Q: What does r2SCAN+D4 give for TiS5 (space group Cmcm)?
A: The E_exf is 15.7 meV/Å^2 and the exfoliation energy without dispersion correction is 4.38 meV/Å^2.

Q: What does r2SCAN+rVV10 give for YIn2S4 (space group R-3m)?
A: The E_exf is 17.1 meV/Å^2 and the exfoliation energy without dispersion correction is 4.68 meV/Å^2.

Task: estimate the r2SCAN+rVV10 result for PrRhBr (space group P-3m1).
Answer: E_exf 13.35 meV/Å^2

Task: estimate the r2SCAN+rVV10 result for Gd2AsI2 (space group P-3m1).
Answer: E_exf 14.5 meV/Å^2